MACE-MPA-0+D3(BJ) (machine-learned potential) run on Hf2SnSiO8 (I-4m2, No. 119), +1.5% biaxial strain in the (100) plane finished: volume = 12.3 Å³/atom
PBEsol run on KSc2AgSe4 (P2/m, No. 10) finished: volume = 23.1 Å³/atom
SevenNet-0 (machine-learned potential) run on HfNb2CN2 (P3m1, No. 156) finished: volume = 11.4 Å³/atom
LDA run on InBN2 (P3m1, No. 156) finished: volume = 10.0 Å³/atom